First-principles data

[DFT (LDA)] tetragonal tin cadmium oxide SnCdO2 [P4/nmm]: volume = 15 Å^3/atom